{"formula": "RbKS", "sg": "Pnma", "case": "at 300 K", "xc": "r2SCAN+rVV10", "frequency below which heat is carried in 100 nm grains (50%) [cm-1]": 40, "frequency below which heat is carried in 100 nm grains (90%) [cm-1]": 142}
{"formula": "K3Ta3O12B2", "sg": "P-62m", "xc": "r²SCAN", "largest Pockels coefficient [pm/V]": 0.87, "largest n3r [pm/V]": 6.43, "largest n3r over the permittivity along the field [pm/V]": 0.32}